rev-vdW-DF2 gives BaSrMg4 in Imm2 a density of states within about 0.2 eV of the Fermi level of 0.815 states/eV per atom. hybrid DFT (HSE06) predicts that Pt3Pd6TlCd2 in C2/m has a volume of 16.2 Å³ per atom. DFT (LDA) gives Rb3KH4 in Cmmm (remark: doubtful) a mean electron mass of 0.57 electron masses. HSE06+D3(BJ) predicts that V4IBr7 in P3m1 (remark: not the ground state; doubtful: it includes the strain energy of another functional's geometry) has an energy of mixing from VI2 and VBr2 in the P-3m1 structure of 7.088 meV/atom. DFT (PBEsol) predicts that AuGaSe2 in P-4m2 (remark: without LO-TO splitting) has a top optical phonon of 242 cm⁻¹. DFT (r2SCAN) gives NiRhAl3 in Cmcm a mean distance from Rh to its 8 nearest neighbours of 2.556 Å. SevenNet-0+D3(BJ) (machine-learned potential) gives In2Al3N5 in R3m ((0001) plane strained biaxially by +2%, remaining dimensions unchanged) an energy relative to the unstrained cell of 12.57 meV/atom and a mean in-plane stress, positive in tension of 7.712 GPa. DFT (PBEsol) gives BaSrPt in I4mm an elastic constant C33 of 35.77 GPa, an elastic constant C44 of 8.24 GPa, a Drude plasma energy (along c) of 2.526 eV, a resistivity times mean free path, ρλ (along c) of 33.49 10⁻¹⁶ Ω m², a Poisson's ratio (Hill average) of 0.300 and a longitudinal speed of sound in a polycrystal of 2.486 km/s. hybrid DFT (HSE06) gives GaSbTa2O8 in P2 (remark: doubtful: the cell and its end members may not have kept one structure) an energy of mixing from SbTaO4 and GaTaO4 in the Pnc2 structure of 40.21 meV/atom. PET-MAD-S 1.6 (machine-learned potential) gives Sn5SSeTe3 in Cm (lattice parameters set to Ge5SSeTe3 values) a lowest optical phonon at the zone centre (negative if imaginary) of 45.50 cm⁻¹. DFT (LDA) predicts that AgGeP in R3m has a volume of 18.2 Å³ per atom. rev-vdW-DF2 gives iron disilicide in P4/mmm ((001) biaxial strain, ε = -2.4%) a density of states within about 0.2 eV of the Fermi level of 0.377 states/eV per atom, a mean Fermi velocity of 2.739 10⁵ m/s, an energy relative to the unstrained cell of 17.82 meV/atom and a mean in-plane stress, positive in tension of -10.02 GPa. DFT (r2SCAN) predicts that Mg4TaNbN6 in Cm (+2.4% biaxial strain in the (100) plane) has an energy relative to the unstrained cell of 8.756 meV/atom and a mean in-plane stress, positive in tension of 4.442 GPa. DFT (r2SCAN) gives Ga3AlPAs3 in Pmm2 ((001) biaxial strain, ε = +1.5%) a longest distance from Al to its first shell of neighbours of 2.462 Å and a strain normal to the (001) plane of -1.342 %. r2SCAN+rVV10 predicts that CsKLiBi in R3m has a mean electron mass of 0.10 electron masses. PBE0-1/3 predicts that Cd3ZnTe4 in Amm2 (-3% uniaxial strain along [100]) has a computed smallest direct gap of 2.647 eV, an energy relative to the unstrained cell of 4.580 meV/atom and a uniaxial stress, positive in tension of -1.470 GPa.